- MnGaSi (space group Pnma): DFT-HSE06 computed band gap 1.77 eV
- Co2N (space group Pnnm, orthorhombic): DFT-r2SCAN net moment 0.00 μB per atom
- Co2AlGe (space group Fm-3m): DFT-r2SCAN volume 11.5 Å³ per atom
- ZnMn2SiS5 (space group C222, orthorhombic): r2SCAN+rVV10 largest atomic moment 4.14 μB, magnetisation 0.00 T, lead of parallel spins over the best other order -121 meV per magnetic atom
- MnHf2TaN5 (space group P-1, triclinic): DFT-r2SCAN density 9.72 g/cm³, energy above competing phases 37 meV/atom
- Cu3In2Sb4 (space group P3): r2SCAN+rVV10 volume 25.5 Å³ per atom
- CaAg2WS4 (space group P-1, triclinic): DFT-r2SCAN energy of formation -0.96 eV per atom
- Ca2AlOsO6 (112) (space group P21/c, monoclinic): DFT-r2SCAN ionization potential 4.85 eV
- Ga2TeF4 (space group P4/nmm, tetragonal): r2SCAN+rVV10 volume 18.0 Å³ per atom
- Ta2Ni3Si Laves phase: DFT-r2SCAN bulk modulus 240 GPa
- Li3YMn2Zr2N6 (space group Pc), (20-1) surface: DFT-r2SCAN (remark: may be polar) surface energy 1.05 J/m²
- MgCoPdO3 (space group P2/m, monoclinic): r2SCAN+U volume 10.0 Å³ per atom
- HfTi4N (310) (space group C2/c, monoclinic): DFT-r2SCAN surface energy 2.34 J/m²
- Sr4ScO5 (space group I4/m, tetragonal): PET-OMat, harmonic, on a structure that the potential relaxed and DFT didn't lowest optical phonon at Γ (negative if imaginary) by a learned potential 93 cm⁻¹, highest phonon at Γ without the LO shift by a learned potential 607 cm⁻¹, lowest phonon among the waves that double the cell (negative if imaginary) by a learned potential 52 cm⁻¹, most imaginary phonon (negative, or 0 if there is none) by a learned potential 0 cm⁻¹, top of the phonon spectrum by a learned potential 739 cm⁻¹, mean phonon frequency by a learned potential 233 cm⁻¹
- KCN (space group P4/mmm): an optimally tuned hybrid computed band gap 5.24 eV
- MnFe3Ge4 (space group Cm, monoclinic): DFT-r2SCAN net moment 1.16 μB per atom